Simulation summary

1. Ca + Co system (two neutral atoms in free space), head-on impact, CM-frame energies, lowest electronic state obtained: scalar-relativistic Hartree-Fock (remark: not checked against measurements) minimum internuclear distance at a collision energy of 10 eV 1.569 Å, minimum internuclear distance at a collision energy of 30 eV 1.199 Å, minimum internuclear distance at a collision energy of 100 eV 0.908 Å, minimum internuclear distance at a collision energy of 300 eV 0.697 Å, minimum internuclear distance at a collision energy of 1000 eV 0.504 Å, minimum internuclear distance at a collision energy of 3000 eV 0.3363 Å
2. Se + Re system (two neutral atoms in free space), head-on impact, CM-frame energies, lowest electronic state obtained: scalar-relativistic CCSD(T) (remark: not checked against measurements) minimum internuclear distance at a collision energy of 1000 eV 0.676 Å
3. P + S system (two neutral atoms in free space), head-on impact, CM-frame energies, lowest electronic state obtained: scalar-relativistic PBE0 (remark: not checked against measurements) minimum internuclear distance at a collision energy of 1000 eV 0.4231 Å, minimum internuclear distance at a collision energy of 3000 eV 0.2572 Å
4. an isolated pair of neutral Sb and Ba atoms, lowest electronic state found, head-on collision, by centre-of-mass energy: scalar-relativistic PBE0 (remark: not checked against measurements) minimum internuclear distance at a collision energy of 1000 eV 0.746 Å, minimum internuclear distance at a collision energy of 3000 eV 0.536 Å
5. B + Cu system (two neutral atoms in free space), head-on impact, CM-frame energies, lowest electronic state obtained: scalar-relativistic ωB97M-V (remark: not checked against measurements) minimum internuclear distance at a collision energy of 1 eV 1.386 Å, minimum internuclear distance at a collision energy of 3 eV 1.298 Å, minimum internuclear distance at a collision energy of 10 eV 1.121 Å, minimum internuclear distance at a collision energy of 30 eV 0.909 Å, minimum internuclear distance at a collision energy of 100 eV 0.688 Å, minimum internuclear distance at a collision energy of 300 eV 0.508 Å
6. Ag + Lu system (two neutral atoms in free space), head-on impact, CM-frame energies, lowest electronic state obtained: scalar-relativistic ωB97M-V (remark: not checked against measurements) minimum internuclear distance at a collision energy of 1000 eV 0.719 Å, minimum internuclear distance at a collision energy of 3000 eV 0.530 Å
7. Mo + Sn system (two neutral atoms in free space), head-on impact, CM-frame energies, lowest electronic state obtained: scalar-relativistic PBE0 (remark: not checked against measurements) minimum internuclear distance at a collision energy of 1 eV 2.075 Å, minimum internuclear distance at a collision energy of 3 eV 1.955 Å, minimum internuclear distance at a collision energy of 10 eV 1.750 Å, minimum internuclear distance at a collision energy of 30 eV 1.513 Å, minimum internuclear distance at a collision energy of 100 eV 1.212 Å, minimum internuclear distance at a collision energy of 300 eV 0.945 Å
8. K + Ba system (two neutral atoms in free space), head-on impact, CM-frame energies, lowest electronic state obtained: scalar-relativistic MP2 (remark: not checked against measurements) minimum internuclear distance at a collision energy of 1 eV 3.174 Å, minimum internuclear distance at a collision energy of 3 eV 2.482 Å, minimum internuclear distance at a collision energy of 10 eV 1.948 Å, minimum internuclear distance at a collision energy of 30 eV 1.566 Å, minimum internuclear distance at a collision energy of 100 eV 1.187 Å, minimum internuclear distance at a collision energy of 300 eV 0.881 Å
9. Be + Hf system (two neutral atoms in free space), head-on impact, CM-frame energies, lowest electronic state obtained: scalar-relativistic CCSD(T) (remark: not checked against measurements; lacks spin-orbit coupling, which matters here) minimum internuclear distance at a collision energy of 1 eV 1.939 Å, minimum internuclear distance at a collision energy of 3 eV 1.685 Å, minimum internuclear distance at a collision energy of 10 eV 1.311 Å, minimum internuclear distance at a collision energy of 30 eV 1.047 Å, minimum internuclear distance at a collision energy of 100 eV 0.792 Å
10. an isolated pair of neutral Ge and Hf atoms, lowest electronic state found, head-on collision, by centre-of-mass energy: scalar-relativistic PBE0 (remark: not checked against measurements) minimum internuclear distance at a collision energy of 300 eV 0.885 Å, minimum internuclear distance at a collision energy of 1000 eV 0.661 Å, minimum internuclear distance at a collision energy of 3000 eV 0.4853 Å
11. Cu + Pb system (two neutral atoms in free space), head-on impact, CM-frame energies, lowest electronic state obtained: scalar-relativistic LDA (remark: not checked against measurements) minimum internuclear distance at a collision energy of 1000 eV 0.671 Å, minimum internuclear distance at a collision energy of 3000 eV 0.4946 Å
12. S + Hg system (two neutral atoms in free space), head-on impact, CM-frame energies, lowest electronic state obtained: scalar-relativistic LDA (remark: not checked against measurements) minimum internuclear distance at a collision energy of 1000 eV 0.603 Å, minimum internuclear distance at a collision energy of 3000 eV 0.4227 Å
13. S + Sn system (two neutral atoms in free space), head-on impact, CM-frame energies, lowest electronic state obtained: scalar-relativistic r2SCAN (remark: not checked against measurements) minimum internuclear distance at a collision energy of 1000 eV 0.572 Å, minimum internuclear distance at a collision energy of 3000 eV 0.3862 Å
14. C + Si system (two neutral atoms in free space), head-on impact, CM-frame energies, lowest electronic state obtained: scalar-relativistic CCSD(T) (remark: not checked against measurements; less sure, as one determinant describes the pair poorly) minimum internuclear distance at a collision energy of 1 eV 1.292 Å, minimum internuclear distance at a collision energy of 3 eV 1.237 Å, minimum internuclear distance at a collision energy of 10 eV 1.114 Å
15. an isolated pair of neutral V and Br atoms, lowest electronic state found, head-on collision, by centre-of-mass energy: scalar-relativistic CCSD(T) (remark: not checked against measurements) minimum internuclear distance at a collision energy of 30 eV 1.309 Å, minimum internuclear distance at a collision energy of 100 eV 1.036 Å, minimum internuclear distance at a collision energy of 300 eV 0.796 Å, minimum internuclear distance at a collision energy of 1000 eV 0.550 Å
16. Co + I system (two neutral atoms in free space), head-on impact, CM-frame energies, lowest electronic state obtained: scalar-relativistic Hartree-Fock (remark: not checked against measurements) minimum internuclear distance at a collision energy of 1000 eV 0.625 Å, minimum internuclear distance at a collision energy of 3000 eV 0.450 Å
17. an isolated pair of neutral Li and Os atoms, lowest electronic state found, head-on collision, by centre-of-mass energy: scalar-relativistic LDA (remark: not checked against measurements; lacks spin-orbit coupling, which matters here) minimum internuclear distance at a collision energy of 1 eV 1.519 Å, minimum internuclear distance at a collision energy of 3 eV 1.396 Å, minimum internuclear distance at a collision energy of 10 eV 1.179 Å, minimum internuclear distance at a collision energy of 30 eV 0.965 Å, minimum internuclear distance at a collision energy of 100 eV 0.733 Å
18. Si + Ti system (two neutral atoms in free space), head-on impact, CM-frame energies, lowest electronic state obtained: scalar-relativistic LDA (remark: not checked against measurements) minimum internuclear distance at a collision energy of 1 eV 1.615 Å, minimum internuclear distance at a collision energy of 3 eV 1.538 Å, minimum internuclear distance at a collision energy of 10 eV 1.375 Å, minimum internuclear distance at a collision energy of 30 eV 1.161 Å, minimum internuclear distance at a collision energy of 100 eV 0.918 Å, minimum internuclear distance at a collision energy of 300 eV 0.666 Å
19. an isolated pair of neutral He and I atoms, lowest electronic state found, head-on collision, by centre-of-mass energy: scalar-relativistic LDA (remark: not checked against measurements) minimum internuclear distance at a collision energy of 1 eV 1.873 Å, minimum internuclear distance at a collision energy of 3 eV 1.581 Å, minimum internuclear distance at a collision energy of 10 eV 1.245 Å, minimum internuclear distance at a collision energy of 30 eV 0.962 Å, minimum internuclear distance at a collision energy of 100 eV 0.696 Å, minimum internuclear distance at a collision energy of 300 eV 0.4736 Å
20. Br + Hf system (two neutral atoms in free space), head-on impact, CM-frame energies, lowest electronic state obtained: scalar-relativistic Hartree-Fock (remark: not checked against measurements) minimum internuclear distance at a collision energy of 300 eV 0.916 Å, minimum internuclear distance at a collision energy of 1000 eV 0.675 Å, minimum internuclear distance at a collision energy of 3000 eV 0.499 Å
21. Al + Sn system (two neutral atoms in free space), head-on impact, CM-frame energies, lowest electronic state obtained: scalar-relativistic ωB97M-V (remark: not checked against measurements) minimum internuclear distance at a collision energy of 1 eV 1.975 Å, minimum internuclear distance at a collision energy of 3 eV 1.836 Å, minimum internuclear distance at a collision energy of 10 eV 1.592 Å, minimum internuclear distance at a collision energy of 30 eV 1.313 Å, minimum internuclear distance at a collision energy of 100 eV 1.018 Å, minimum internuclear distance at a collision energy of 300 eV 0.784 Å
22. C + S system (two neutral atoms in free space), head-on impact, CM-frame energies, lowest electronic state obtained: scalar-relativistic CCSD(T) (remark: not checked against measurements) minimum internuclear distance at a collision energy of 1000 eV 0.3023 Å
23. Kr + Xe system (two neutral atoms in free space), head-on impact, CM-frame energies, lowest electronic state obtained: scalar-relativistic Hartree-Fock (remark: the same calculation in r2SCAN missed its lab check on noble gases' repulsion below 80 eV) minimum internuclear distance at a collision energy of 1 eV 2.932 Å, minimum internuclear distance at a collision energy of 3 eV 2.552 Å, minimum internuclear distance at a collision energy of 10 eV 2.116 Å, minimum internuclear distance at a collision energy of 30 eV 1.699 Å, minimum internuclear distance at a collision energy of 100 eV 1.284 Å, minimum internuclear distance at a collision energy of 300 eV 0.966 Å
24. Te + Ta system (two neutral atoms in free space), head-on impact, CM-frame energies, lowest electronic state obtained: scalar-relativistic PBE0 (remark: not checked against measurements; lacks spin-orbit coupling, which matters here) minimum internuclear distance at a collision energy of 1 eV 1.964 Å, minimum internuclear distance at a collision energy of 3 eV 1.900 Å, minimum internuclear distance at a collision energy of 10 eV 1.756 Å, minimum internuclear distance at a collision energy of 30 eV 1.545 Å, minimum internuclear distance at a collision energy of 100 eV 1.257 Å